Simulation summary

Within r²SCAN, the orthorhombic KGeON (120) surface (Pca21, no. 29) (terminated by K (out of KGe) over O, N, Ge (out of KGe) and K, from the bulk band edges) is found to have a CBM depth below vacuum of 0.64 eV.
the monoclinic C4H3KN2O4 (010) surface (C2/c, no. 15) (terminated by O over H, from the bulk band edges) was studied in r2SCAN+rVV10, where its CBM depth below vacuum equals 2.77 eV.